r²SCAN+rVV10 predicts that the (112) Au1 O1 Sc3 surface (I4/mcm) has a surface energy of 1.89 J/m². r²SCAN+rVV10 gives the (211) surface of YAgSb (F-43m) a surface energy of 0.66 J/m². r²SCAN predicts that the (116) Al2 Pt5 Y1 surface (I4/mmm) has a surface energy of 1.68 J/m². r²SCAN gives the (100) Cr1 Nb4 Si3 surface (I4/mcm) a surface energy of 2.61 J/m². r²SCAN+rVV10 predicts that the (111) surface of Pt2ZnGa (P4/mmm) has a surface energy of 1.40 J/m². r²SCAN gives the (100) surface of SrAu2Ga2 (P4/nmm) a surface energy of 0.87 J/m². r²SCAN gives the (010) Al1 Cd2 Cu1 S4 surface (Cm) a surface energy of 0.37 J/m². r²SCAN gives the (110) Mg3 N1 Sb1 surface (Pm-3m) a surface energy of 1.08 J/m². r²SCAN gives the (21-30) surface of YCo5 (P6/mmm) a surface energy of 1.98 J/m². r²SCAN gives the (11-20) Al4 As4 Se1 Zn1 surface (R3m) a surface energy of 0.77 J/m². r²SCAN+rVV10 predicts that the (130) Cd2 Hg1 Te3 surface (Imm2) has a surface energy of 0.37 J/m². r²SCAN+rVV10 predicts that the (0001) surface of CaY3In4 (R-3m) has a surface energy of 1.04 J/m².